transition-state theory on rev-vdW-DF2//r2SCAN+rVV10 predicts that the reaction MoO2Cl2 → MoOCl2* + O* at a full inhibitor layer of methanethiol (bound by MeSH → CH3S* + ½ H2; 7.8 per nm²), less one molecule per cell, on clean Mo(110) (1.54 nm² cell, gas at 10 Pa) (remark: not checked against measurements; a higher saddle may lie on the way; the inhibitors move aside, over an unknown barrier; with estimated vibrations) has a log kb (base 10, backward reaction, s⁻¹) at 400 °C of 11.4 and a log₁₀ of the forward reaction rate per surface site (s⁻¹) at 400 °C, back reaction ignored of 4.2.
LAK on r2SCAN geometries gives an O atom (bonded to 3 In and 1 Zn; 3.02 Å from the defect) at an O vacancy (charge 0; the missing O was bonded to 2 In and 1 Ga; nearest metals Ga at 1.6 Å, In at 1.9 Å, In at 2.6 Å, In at 3.5 Å and In at 3.7 Å) in non-crystalline In–Ga–Zn oxide with [In]:[Ga]:[Zn] = 3:1:1 (remark: such values missed their lab check; a learned potential made the glass; it may ionize in a larger cell) a ¹⁷O NMR quadrupolar coupling parameter C_Q of 2.27 MHz.
r2SCAN+rVV10//rev-vdW-DF2 predicts that adsorbed H₂ on Ir(111) with preadsorbed CH₂CHCH₂ at 1.9 per nm² (1.03 nm² cell) (remark: the same calculation in rev-vdW-DF2 missed its lab check on clean surfaces) has an adsorption energy E_ads (negative = bound) of -0.08 eV and a shift in adsorption energy vs. the clean surface (positive if weaker) of -0.03 eV.
ωB97X-D3(BJ) predicts that gaseous Ti(NMe2)⁻ (triplet, anion of: (dimethylamido)titanium) has a q_Hirshfeld(Ti) of -0.54 e, a Hirshfeld charge on the NMe2 ligand of -0.46 e, a Hirshfeld spin population ρ_spin(Ti) of 1.96 and a sum of Hirshfeld atomic spin populations over the dimethylamido ligand of 0.04.
binary-encounter-Bethe (BEB) theory on Hartree-Fock orbitals with an ωB97M-V threshold predicts that gaseous PtF5 (name: platinum pentafluoride) (remark: not checked against measurements; its ionization threshold is unsure; Hartree-Fock's electronic state may differ from DFT's) has a total electron-impact ionization cross section at 15 eV of 0.0507 Å², a total electron-impact ionization cross section at 20 eV of 0.547 Å², a total electron-impact ionization cross section at 30 eV of 3.01 Å², a total electron-impact ionization cross section at 50 eV of 6.11 Å², a total electron-impact ionization cross section at 70 eV of 7.57 Å² and a total electron-impact ionization cross section at 100 eV of 8.38 Å².
r2SCAN+rVV10 gives monolayer H-WTe2 on a polar monolayer of α-In2Se3 (2×2 on √3×√3 cells, rotated by 30°, the polar layer strained to fit, the polar layer's dipole towards H-WTe2, which lies on its fourfold side) (remark: not checked against measurements) an interlayer E_bind of 14.34 meV/Å², a perpendicular distance between facing atomic planes of neighbouring layers of 3.680 Å, a voltage of the top-side vacuum with respect to the bottom-side vacuum of 1.395 V and an electron transfer from the polar layer to H-WTe2 of -2.20 ×10¹² cm⁻².
rev-vdW-DF2 gives the fragmentation of Ta(CH₃CH(CH₂)CH₃)Cl₄ into TaCl₄ and CH₃CH(CH₂)CH₃ (all adsorbed) on the aluminum-terminated (110) facet of Al₃Ta a stretched Ta-C bond length in the TS geometry (bond breaking) of 3.16 Å, a transition-state imaginary-mode wavenumber with immobile slab atoms, sign dropped of 52 cm^-1, a transition-state net Bader charge of the adsorbate of -2.37 e and a ZPE difference between transition state and initial state of -0.04 eV.
LAK on r2SCAN geometries predicts that an O atom (bonded to 1 Ga and 2 Zn; 3.12 Å from the defect) at an O vacancy holding one H (charge +1; as H on metal; the missing O was bonded to 1 In, 1 Ga and 2 Zn; nearest metals Zn at 1.6 Å, In at 2.0 Å, Ga at 2.5 Å, Zn at 3.1 Å and Zn at 3.3 Å) in non-crystalline In–Ga–Zn oxide with [In]:[Ga]:[Zn] = 1:1:2 (remark: such values missed their lab check; a learned potential made the glass; includes a lasting rearrangement of the glass) has a ¹⁷O NMR quadrupolar coupling parameter C_Q of 5.69 MHz.